Computed values

Compound	Case	Functional	Remark	Result
conversion of Ru(acac)2(CO)<sub>2</sub>* to co-adsorbed Ru(acac)(CO)<sub>2</sub>* and acac* on Ru(0001) covered beforehand with 7.5 O per nm²	1.59 nm² cell, acac: acetylacetonate	optB88-vdW//rev-vdW-DF2	the same calculation in rev-vdW-DF2 missed its lab check on clean surfaces' barriers; only an estimate, as no saddle converged	E<sub>a</sub> from the adsorbed reactant 0.78 eV
reaction Ir(EtCp)(chd)* → Ir(EtCp)* + chd* on Ir(211) precovered with 5.5 H per nm²	1.82 nm² cell, chd: 1,3-cyclohexadiene	r²SCAN+rVV10//rev-vdW-DF2	the same calculation in rev-vdW-DF2 missed its lab check on clean surfaces' barriers; an adsorbate's ring lies on the surface, and has nearly left its metal; DFT didn't follow the whole path; the saddle is mainly another motion than the bond's breaking	E<sub>a</sub> from the adsorbed reactant 1.57 eV
reaction MoHCp(CO)3* → MoCp(CO)3* + H* on Mo(110) precovered with 1.7 (Cp) per nm²	1.75 nm² surface supercell	r²SCAN+rVV10//rev-vdW-DF2	the same calculation in rev-vdW-DF2 missed its lab check on clean surfaces' barriers; an adsorbed state may be short-lived; it may split as it lands	E<sub>a</sub> from the adsorbed reactant 0.00 eV
dissociation of adsorbed Rh(acac)(CO)<sub>2</sub> into adsorbed Rh(acac)(CO) and CO on Rh(211) holding 4.5 Si adatoms per nm²	1.78 nm² cell, acac: acetylacetonate	rev-vdW-DF2	this method missed its lab check on clean surfaces' barriers	E<sub>a</sub> from the adsorbed reactant 0.76 eV; apparent activation energy relative to the gas-phase reactant -2.82 eV